Compound; Symmetry; Case; Theory; Remark; Result
hydrogenated silicon nitride glass (SiN:H, H atomic fraction 20%) represented by Si44N62H26; -; reaction Si-H + H2 → Si-H + H2 of one molecule with one Si-H bond, for one typical Si–H bond of length 1.48 Å, with Si bound to 1 H and 3 N and the departing H bound to 1 Si; rev-vdW-DF2 on r²SCAN+rVV10 geometries; "not checked against measurements; the glass is a bond-switching model"; energy of the unreacted molecule adjacent to the bond vs. the isolated molecule and guest-free glass -0.01 eV
amorphous indium zinc oxide with an atomic In:Zn ratio of 1:1; -; "In atom (bonded to 5 O; 2.57 Å from the defect) at an O vacancy holding two H (charge 0; as two H on metals; the missing O was bonded to 4 In; nearest metals In at 2.1 Å, In at 2.1 Å, In at 2.3 Å, In at 2.5 Å and In at 3.5 Å)"; HSE06 on r²SCAN geometries; "such values missed their lab check, which had only other elements; a learned potential made the glass; includes a lasting rearrangement of the glass"; ¹¹⁵In quadrupolar coupling constant C_Q 248 MHz
amorphous indium gallium zinc oxide with an atomic ratio of In:Ga:Zn = 2:1:2; -; "In atom (neighbours O at 1.99, 2.02, 2.10 and 2.10 Å; nearest metal Zn at 3.17 Å; 3.18 Å from the defect) at interstitial H (charge 0; as H on metal; nearest metals Zn at 1.7 Å, Zn at 2.8 Å, Ga at 2.9 Å, In at 3.2 Å and In at 3.3 Å)"; LAK on r²SCAN geometries; "a learned potential made the glass; the structure isn't a minimum in HSE06; the isotropic part lacks core polarization; this form is never the stable one in HSE06"; "a_iso(¹¹⁵In) -26.0 MHz; ¹¹⁵In hyperfine interaction along the principal axis of weakest coupling -25.0 MHz; ¹¹⁵In hyperfine interaction along the principal axis of second-strongest coupling -25.9 MHz; principal value of A(¹¹⁵In) with the largest magnitude -27.3 MHz"
TiN(111), with a full layer of O in the places of the next N, and H on one O in three; -; (ethylcyclopentadienyl)(pyrrolyl)ruthenium adsorbed, 0.93 nm² cell, gas at 10 Pa; transition-state theory on rev-vdW-DF2//r²SCAN+rVV10; not checked against measurements; log10 of the equilibrium fractional coverage of the molecular (non-dissociated) precursor state at 250 °C, ignoring its reactions -3.4
Ru(0001) + (2×2)-O_hcp at θ = 1/4; -; reaction aniline → C6H6N* + H* (by C-H scission, on the surface's metal atoms), surface cell area 1.01 nm²; r²SCAN+rVV10; this method missed its lab check on barriers; "activation energy Ea referenced to the adsorbed state 1.07 eV; transition-state level, with the zero of energy at the separated reactants -0.71 eV"
freestanding rutile-type TiO2 (P42/mnm) nanosheet with (101) faces and a thickness of 6 cation layers; -; double-sided adsorption, 5 H2O per side per (2×1) cell of 50 Å²; LDA on r²SCAN+rVV10 geometries; "not checked against measurements; these methods wrongly put other TiO2 phases below rutile"; ΔE vs. bulk rutile (P42/mnm) + free H2O at 0 K -274.1 meV per cation
reaction Mo(CH2CHCH2)Cp(CO)2* → Mo(CH2CHCH2)Cp(CO)* + CO* on Mo(110) precovered with 1.7 CH2CHCH2 per nm²; -; supercell area of 1.75 nm²; harmonic transition-state theory on r²SCAN+rVV10//rev-vdW-DF2; "the same calculation in rev-vdW-DF2 missed its lab check on clean surfaces' barriers; an adsorbed state may be short-lived; may be too fast, as any rise to the separated fragments isn't counted"; "log₁₀ of the forward rate constant kf (s⁻¹) at 200 °C 12.2; log₁₀ of the forward rate constant kf (s⁻¹) at 300 °C 12.3; log₁₀ of the forward rate constant kf (s⁻¹) at 400 °C 12.4"
AlN(10-10), with one OH on each top Al and one H on each top N, after adsorbing 4.3 HF per nm²; -; 0.93 nm² supercell; r²SCAN+rVV10; "a rebuilt layer, which a real surface needn't reach; from a provisional projection; the starting surface has a lower form"; "average ICOHP per intact N–Al backbond prior to modification, for raised surface N coordinated to 1 added H -5.42 eV; ICOHP_avg of retained N–Al back bonds following the modification step (lifted surface N coordinated by 1 introduced H) -5.27 eV"
o-hafnium dioxide; Pca2_1; oxygen-site carbon complexed with oxygen-site carbon, lowest formation energy configuration for each q; DFT-HSE06; not checked against measurements; "V_rel (q = 0) 6.9 Å³; formation energy sensitivity to equibiaxial tensile strain in the (001) plane for the defect with charge 0, ∂E_form/∂ε -353 meV/%; slope of defect formation energy vs. axial tensile strain, uniaxial stress in the [100] direction, q = 0 -140 meV/%"
polar Pca2₁ phase of Hf0.5Zr0.5O2 with 3.12 cat.% Ca and compensating vacancies on 1.56% of O sites; -; single-domain (001) epitaxial film at 0% in-plane biaxial strain, single Zr16Hf15CaO63 SQS, 1 ∥ long axis, 3 ∥ polarization defined relative to the fluorite phase; DFT-r2SCAN; not checked against measurements; "stiffness tensor element c11 357 GPa; stiffness tensor element c22 387 GPa; stiffness tensor element c33 387 GPa; stiffness tensor element c23 128 GPa; stiffness tensor element c13 109 GPa; stiffness tensor element c12 140 GPa"
pair of neutral He and Tl atoms in vacuum; -; lowest-lying electronic state obtained; scalar-relativistic r²SCAN; -; "ε_HOMO(R = 1.4 Å) -3.14 eV; ε_HOMO(R = 1.5 Å) -3.07 eV; ε_HOMO(R = 1.6 Å) -3.01 eV; ε_HOMO(R = 1.8 Å) -2.93 eV; ε_HOMO(R = 2 Å) -2.90 eV; ε_HOMO(R = 2.2 Å) -2.88 eV"
parallel bilayer of WSe2 with its upper layer shifted 5/12 of the cell's long diagonal from AbA AbA stacking; -; under a vertical pressure of 4 GPa, sites lettered from the bottom, anions in capitals, AbA BcB is at 1/3; r²SCAN+rVV10; not checked against measurements; "generalized stacking fault energy (enthalpy) relative to AbA BcB 21.03 meV per unit cell; vdW gap d_vdW (atomic plane to atomic plane) 2.973 angstrom; electrostatic potential difference (vacuum above minus vacuum below) -62.9 mV"
NbNiB; Cmcm; r2SCAN cell and atomic positions, with b > a > c; r²SCAN + spin-orbit coupling + Boltzmann transport with a constant mean free path; not checked against measurements; "[ρ(B) − ρ(0)]/ρ(0) (orbital, B ⊥ J, mean of three axes, Bλ = 100 T nm) 1.6 %; [ρ(B) − ρ(0)]/ρ(0) (orbital, B ⊥ J, mean of three axes, Bλ = 1000 T nm) 47 %; orbital magnetoresistance with field parallel to current (average of three axes, B times mean free path = 100 T nm) 0.51 %; orbital magnetoresistance with field parallel to current (average of three axes, B times mean free path = 1000 T nm) 11 %"
indium(III) phosphide (InP); -; phosphorus-site oxygen complexed with antisite phosphorus on the indium sublattice, lowest formation energy configuration for each q; DD-r²SCAN; -; "lowest eigenvalue of the elastic dipole tensor in charge state +1, with the Fermi level at the VBM (positive for lattice expansion) -18.5 eV; median eigenvalue of Pij for q = +1 and EF = Ev (positive = lattice expansion) -18.5 eV; largest principal value of the elastic dipole tensor in charge state +1 with the Fermi level at the VBM (positive for lattice expansion) 1.9 eV"
anatase TiO2 with 2 N for O and 1 O vacancy in 16 formula units; -; lowest arrangement found, stress-free, space group Pm, the ideal anatase cell's axes a ≤ b; DFT (LDA); the same calculation in PBEsol on the r2SCAN+rVV10 structure missed its lab check; "aa component of the electronic dielectric tensor 6.70; high-frequency relative permittivity ε∞ in the b direction 6.79; optical dielectric constant along the c axis 6.36"
monoclinic Hf0.5Zr0.5O2, space group P21/c, with Ti substituted on 12.5% of the cation sublattice; -; zero pressure, one Hf14Zr14Ti4O64 SQS; HSE06 on r²SCAN+rVV10 geometries; not checked against measurements; "highest occupied electronic level measured from that of the polar Pca2_1 structure, with energies lined up at the anions 0.03 eV; conduction band minimum relative to that of the polar Pca21 phase (aligned at the anions) 0.03 eV"
gas-phase reaction Sn(thd)2 → Sn(thd) + thd; -; thd: 2,2,6,6-tetramethyl-3,5-heptanedionato; r²SCAN-D4//PBE0-D3(BJ); not checked against measurements; bond strength as the dissociation enthalpy at T = 298 K 361.2 kJ mol⁻¹
unpassivated silicon (100) in the p(2×2) tilted-dimer structure; -; "Cl atom (in Cl2Sn; bonded to Sn, and to Si of the surface; one of 2 alike) of reacted SnCl4 (split into Cl2Sn (on Si) and 2 × Cl (on Si)), adsorption density 0.85 nm⁻²"; HSE06 ΔSCF on r²SCAN+rVV10 geometries; "its lab check passed, but had no case like this; other products may be lower"; Cl 2p3/2 core-level binding energy (CLBE, from the surface's pre-adsorption vacuum level, aligned to one measured peak) 204.20 eV
H-passivated InN(0001) (2×2) surface with N adatoms; -; reaction H(g) + H* → H2(g) (abstraction by a radical) at a surface N adatom, 1.30 nm² supercell; transition-state theory on RPBE//r²SCAN+rVV10; r2SCAN+rVV10 missed its lab check on barriers; "log10(rate/s⁻¹) per free site from the gas at 1 Torr, 400 °C 4.7; log10(rate/s⁻¹) per free site from the gas at 1 Torr, 550 °C 4.9; log10(rate/s⁻¹) per free site from the gas at 1 Torr, 700 °C 5.0"
aluminium arsenide (AlAs); F-43m; under uniaxial tension along [110], all other stress components relaxed; RPBE; not checked against measurements; critical engineering strain εc at peak tensile stress 25 %
gas-phase dissociation SnF4(PMe3)⁺ → SnF3(PMe3) + F⁺; -; -; ωB97M-V//ωB97X-D3(BJ); not checked against measurements; dissociation energy at 0 K 13.33 eV
Σ59 (553)[1-10] symmetric tilt grain boundary in diamond-cubic Ge; -; -; DFT-r2SCAN; "not checked against measurements; may depend on the cell's size"; work of separation 2.12 J/m²
gaseous Ru(EtCp)Et; -; name: ethyl(ethylcyclopentadienyl)ruthenium; PBE0-D3(BJ)//ωB97X-D3(BJ); not checked against measurements; "vertical ionisation energy (VIE) 6.62 eV; adiabatic ionisation energy 6.30 eV; vertical electron affinity EA_v 0.12 eV; adiabatic electron affinity 0.40 eV; anion vertical electron detachment energy (VEDE) 0.59 eV"
pair of neutral C and F atoms in vacuum; -; state: lowest found, energy reference: free atoms; scalar-relativistic LDA; not checked against measurements; "interaction energy at a separation of 0.6 Å 70.93 eV; interaction energy at a separation of 0.7 Å 31.94 eV; interaction energy at a separation of 0.8 Å 11.65 eV; interaction energy at a separation of 0.9 Å 1.225 eV; interaction energy at a separation of 1 Å -3.946 eV; interaction energy at a separation of 1.1 Å -6.296 eV"